First-principles data

According to r2SCAN meta-GGA, Sc8N7 [P4332] has an E_form of -2.06 eV per atom.
According to AMSET without the carriers' screening of phonons (r2SCAN's bands fitted to HSE06's, with spin-orbit coupling), ZnCd2Se3 [Imm2, orthorhombic] has an AMSET-calculated hole mobility μh at 900 K of 8 cm2/V·s, an AMSET-calculated p-type power factor maximized over carrier concentration at 900 K of 13.2 μW/(cm K²), a Seebeck coefficient calculated with AMSET at 900 K and a hole concentration of 10¹⁹ cm⁻³ of 473 μV K⁻¹, a dimensionless figure of merit at 900 K, optimized over hole concentration, for an assumed phonon thermal conductivity of 0.68, a second-best-axis μp at 900 K computed with AMSET of 7 cm2/V·s and an intrinsic hole–polar-phonon scattering rate at 900 K of 259.9 per ps.
At the r2SCAN meta-GGA level, the Zn2RbSb2(01-11) surface [P-3m1, trigonal] shows a surface formation energy of 0.28 J m⁻².
According to r2SCAN meta-GGA, the (110) surface of Cu2HfTe3 [Cc] has a surface formation energy of 0.14 J m⁻².
According to r2SCAN+rVV10, Ta4OsSb4 [I4/m] has an E_form of -0.13 eV per atom.
At the r2SCAN+rVV10 level, PbCs2Cl2F2 [I4/mmm, tetragonal] shows a calculated density of 4.77 g/cm3, an energy relative to the most stable decomposition products of 29 meV atom⁻¹ and an atomisation energy per atom of 3.71 eV per atom.
At the AMSET (on r2SCAN's bands) level, B-type Y2O3 (wavelength: 193, thickness: 2000, diameter: 50, bias: 3, gap: HSE06, bands: semilocal) shows a photodiode electron mobility μn of 12.6 cm2/V·s and a hole mobility in the photodiode of 3.3 cm2/V·s.
According to r2SCAN meta-GGA, the CrSi12As6(0001) surface [R-3, rhombohedral] has a work function Φ of 3.78 eV.
According to r2SCAN meta-GGA, Cu2CaNaH6 [P4/mmm, tetragonal] has a 300 K resistivity of 8-nm-wide square nanowires from r2SCAN, corrected for spin-orbit interaction where applicable of 19.0 μΩ cm, a r2SCAN Drude scattering time τ of electrons at room temperature, including any SOC correction of 23.0 fs, a Ziman resistivity ρe-ph at T = 77 K (r²SCAN plus SOC correction, if any) of 0.44 μΩ cm, a Drude plasma energy at the r2SCAN level, with any correction for the spin-orbit interaction of 4.81 eV, a phonon-limited TCR at room temperature of 0.734 % per K and a r2SCAN electrical resistivity anisotropy ratio (max/min, including any SOC correction) of 1.06.
According to Boltzmann equation in r2SCAN+rVV10, Pb4SrSe5 [P4/mmm, tetragonal] has a mean fractional phonon linewidth at room temperature from r²SCAN Boltzmann transport calculations of 8.51 %.
According to r2SCAN meta-GGA, Ga4NaK3O8 [P21, monoclinic] has a net spin moment of 0.00 μ_B/atom.
At the r2SCAN meta-GGA level, YCa3O4 [P-31m, trigonal] shows a calculated smallest direct gap of 1.44 eV.
According to DFT (PBEsol), Ta3Ge [P42/n] has an atomic volume of 17.0 A^3/atom.
At the HSE06+D3 level, WGa8O12Se2 [Pm, monoclinic] shows a net spin moment of 0.00 μ_B/atom.
According to AMSET without the carriers' screening of phonons (r2SCAN's bands fitted to HSE06's, with spin-orbit coupling), La3Au3Sb4 [I-43d] (temperature: 300, bands: hse06, carriers: electrons, doping: 19) has an n-type carrier mobility at room temperature computed with AMSET of 427 cm2/V·s, a μe (AMSET, 300 K, second-best axis) of 427 cm2/V·s, a ratio of POP to total scattering rate for electrons in the pristine crystal at room temperature of 97 %, a 1/τ_POP (electrons, pure crystal, 300 K) of 13.1 per ps, a μe (n = 10¹⁹ cm⁻³, 300 K, AMSET) of 312 cm2/V·s and a σ (AMSET, ne = 10¹⁹ cm⁻³, T = 300 K) of 500 S/cm.
According to r2SCAN+rVV10, MgCdTeSe [R3m] has a calculated Eg of 1.50 eV.